Calculated properties

Within r²SCAN, K4AgAuBiSb [No. 8] (remark: doubtful: it includes the strain energy of another functional's geometry) is found to have a formation energy referenced to the C2/m phases of K4AgAuSb2 and K4AgAuBi2 of 0.802 meV atom⁻¹.